Simulation summary

crystal; space group; case; theory; remark; result; measured
half-Heusler TiPtGe; F-43m; Lu-on-Pt substitution (Lu(Pt)), Lu doping level: 6.25%; BLYP; doubtful: the cell's symmetry or starting geometry may have kept it from a lower structure; "theoretical maximum bandgap in the neighbourhood of the Fermi energy 0.522 eV; theoretical energy gap between occupied and unoccupied states 0.522 eV"; -
SrPb4Se2S3; Immm; -; HSE06; -; formation energy from the elements -0.9 eV per atom; -
ZrTi3Co2Ni2Ge4; Pm; -; HSE06; -; formation energy from the elements -0.6 eV per atom; -
TaVCrC2; R3m; (11-20) surface, 8.9 Å thick film; PBEsol; -; "DOS within ~0.2 eV of EF 0.726 states/eV per atom; spin polarization near the Fermi level -2.76 %"; -
K2Cd2F2BrCl3; Pm; -; r²SCAN; -; average electron effective mass 0.50 m_0; -
SnTe2; P42/nmc; -; HSE06+D3(BJ); -; theoretical band-gap energy 0.4 eV; -
Pb6S2SeTe3; C2/m; (010) surface, 19.7 Å thick film; vdW-DF2; doubtful: it includes the strain energy of another functional's geometry; surface energy γ 0.4 J/m2; -
BaPd2Au; R-3m; (10-10) surface, 5.3 Å thick film; r²SCAN; -; electron work function 3.4 eV; -
Nb5Mo4Al; P4/mmm; (110) surface, 6.9 Å thick film; MACE-MPA-0 (machine-learned potential); -; surface energy γ 2.3 J/m2; -
VRu3Si2; P4/mmm; -; PBEsol; -; "lattice constant a 2.900 Å; c-axis lattice parameter 8.959 Å; crystallographic density Dx 9.045 g/cm³; average nearest-neighbor distance ⟨dNN⟩ 2.510 Å; minimum interatomic distance 2.483 Å"; -
K4InBr5; I4/m; -; r²SCAN+D3(BJ); -; average electron effective mass 0.54 m_0; -
Zr4TiN5; R-3m; -; PBEsol+DMFT; -; "largest persistent d-electron local moment in the paramagnet 0.091 μ_B; maximum instantaneous local moment of a d shell 1.410 μ_B"; -
α-PbO2; Pbcn; -; M06-SX; -; "theoretical maximum bandgap in the neighbourhood of the Fermi energy 0.558 eV; theoretical energy gap between occupied and unoccupied states 0.558 eV"; PbO2 (β, P42/mnm): optical gap 1.7 eV
TiSnTe4; I-4; Al-on-Sn substitution (Al(Sn)), 1-in-5 replacement; r²SCAN; -; substitution energy -0.2 eV; -
NaInGe; F-43m; neutral Ge interstitial (Ge(i)), supercell of 24 atoms; HISS; -; DOS within ~0.4 eV of EF 0.173 states/eV per atom; -
SrMg2PtIn; I4mm; -; r²SCAN; -; mean atomic volume 25 Å³/atom; -